AsO [No. 2] was studied in HSE06+D3(BJ) (remark: doubtful), where its theoretical E_gap equals 0.41 eV.
GaFe6V [No. 123] was studied in r2SCAN (remark: doubtful), where its density of states within about 0.4 eV of the Fermi energy equals 0.601 states/eV per atom, its spin polarization near EF equals -25.24 % and its maximum local spin moment equals 2.718 μB.
Within HSE06, V2TaGe6 [No. 21] is found to have a density of states within about 0.2 eV of the Fermi energy of 0.383 states/eV per atom.
Within PBEsol, the (10-10) surface of InRuSc [No. 189] (4.4 Å thick film) is found to have a work function φ of 3.98 eV.